With HISS, we obtain for Ir replacing Hf ($\mathrm{Ir_{Hf}}$) in monoclinic hafnium(IV) oxide (M$_{tot}$ = 1 μ_B at q = -4, M$_{tot}$ = 0 μ_B at q = -5, metastable state at q = -5) (remark: one charge is never the lowest (negative U); an unsure charge correction; this method missed its lab check) a (-5/-4) thermodynamic transition level above the valence band edge of 6.09 eV and a (-5/-4) thermodynamic transition level below the conduction band edge of 0.49 eV.
With DD-RSH-CAM + a hydrogenic model with r2SCAN's band mass, we obtain for Sb on Zn's site in Zn2SnO4 in P4122 (on the 4c site with 4 O neighbours at a mean 1.99 Å) (remark: the host's gap may be too wide) a (0/+1) thermodynamic transition level above the valence band edge of 4.75 eV and a (0/+1) thermodynamic transition level below the conduction band edge of 0.03 eV.